Pd2IrHf in No. 123 by r²SCAN => average QTAIM charge of Hf 1.86 e, average QTAIM charge of Ir -0.90 e, average QTAIM charge of Pd -0.48 e
Sr3GeS4 in Pmm2 by r2SCAN+rVV10 => average QTAIM charge of Sr 1.52 e, average QTAIM charge of Ge 0.84 e, average QTAIM charge of S -1.35 e
Ru4LaP3 in No. 123 by r²SCAN => average QTAIM charge of La 1.58 e, average QTAIM charge of Ru -0.09 e, average QTAIM charge of P -0.41 e
Sc3PdZn2 in P-3m1 by r²SCAN => average QTAIM charge of Sc 1.51 e, average QTAIM charge of Pd -1.97 e, average QTAIM charge of Zn -1.28 e
Ti2AlC MAX phase in P63/mmc by r²SCAN => average QTAIM charge of Ti 1.45 e, average QTAIM charge of Al -0.83 e, average QTAIM charge of C -2.07 e
SnRh2Ca8 in No. 12 by r²SCAN => average QTAIM charge of Ca 1.16 e, average QTAIM charge of Rh -3.29 e, average QTAIM charge of Sn -2.71 e
orthorhombic PdSe2 in Pbca by r2SCAN+rVV10 => average QTAIM charge of Pd 0.19 e, average QTAIM charge of Se -0.09 e
RuAgCl6 in No. 148 by r²SCAN => average QTAIM charge of Ag 0.75 e, average QTAIM charge of Ru 1.53 e, average QTAIM charge of Cl -0.38 e
Zn12Mg in No. 139 by r²SCAN => average QTAIM charge of Mg 1.62 e, average QTAIM charge of Zn -0.13 e
HgCu2K2Cl6 in No. 12 by r2SCAN+rVV10 => average QTAIM charge of K 0.88 e, average QTAIM charge of Cu 0.61 e, average QTAIM charge of Hg 0.90 e, average QTAIM charge of Cl -0.65 e
CaAsF10B in No. 62 by r²SCAN => average QTAIM charge of Ca 1.78 e, average QTAIM charge of B 2.53 e, average QTAIM charge of As 3.30 e, average QTAIM charge of F -0.76 e
Zn3Pd2Ce in No. 191 by r²SCAN => average QTAIM charge of Ce 1.50 e, average QTAIM charge of Pd -0.78 e, average QTAIM charge of Zn 0.02 e
CH6Br3MnP in P1 by r2SCAN+rVV10 => average QTAIM charge of Mn 1.31 e, average QTAIM charge of C -0.79 e, average QTAIM charge of P 2.69 e, average QTAIM charge of H -0.19 e, average QTAIM charge of Br -0.70 e
gallium sesquisulfide in No. 8 by r2SCAN+rVV10 => average QTAIM charge of Ga 1.30 e, average QTAIM charge of S -0.87 e
InAg3Cl6 in No. 14 by r²SCAN => average QTAIM charge of Ag 0.65 e, average QTAIM charge of In 1.73 e, average QTAIM charge of Cl -0.61 e
UTi2O6 in C2/m by r2SCAN+U => average QTAIM charge of U 2.69 e, average QTAIM charge of Ti 2.39 e, average QTAIM charge of O -1.25 e